At the r²SCAN level, a (110)-oriented surface of tetragonal ordered Mg0.5Zn0.5Zr2 in P4/mmm, No. 123 (t_film = 4.4 Å) shows a work function φ of 3.8 eV.
According to HSE, a (001)-oriented surface of monoclinic RbBeI3 in C2/m, No. 12 (t_film = 12.0 Å) has a CBM depth below vacuum of 1.5 eV.
At the SevenNet-l3i5 (machine-learned potential) level, a neutral Ge vacancy in monoclinic HfGe2SiO8 in C2/m, No. 12 (relative to the pure elements, supercell of 24 atoms) shows a formation energy of 10.2 eV.
According to SG4, Cd substituting for Mg in MgMoN2 in P63/mmc (1 in 8) has a substitution energy E_sub of 4.2 eV.
According to PET-MAD-S 1.6 (machine-learned potential), tetragonal Cs3H2F in I4/mmm, No. 139 has a lowest optical phonon frequency at Γ (imaginary shown as negative) of 28.50 cm^-1.
According to HSE06+D3, a nanosheet of monoclinic ordered HfS1.5Se0.5 in Pm, No. 6 (4 layers thick) has a cleavage energy of 0.3 J m⁻².
According to MACE-MPA-0 (machine-learned potential), rhombohedral NiCuAl2 in R3m, No. 160 has a c44 of 45.13 GPa, a VRH Poisson's ratio of 0.343, a polycrystalline longitudinal sound velocity of 5.615 km/s, a S-wave velocity of the polycrystalline material of 2.745 km/s and a Debye temperature ΘD from the average sound velocity of 385.2 K.
At the r²SCAN level, cubic Ti3Fe in Pm-3n, No. 223 (remark: doubtful: the cell's symmetry or starting geometry may have kept it from a lower structure) shows a formation energy from the elements of 0.1 eV per atom.